First-principles data

[r2SCAN+U] CuVF7 [Cmcm]: heat of formation = -2.43 eV/atom
[r2SCAN+rVV10] TlCrSe2 [R3m]: heat of formation = -0.72 eV/atom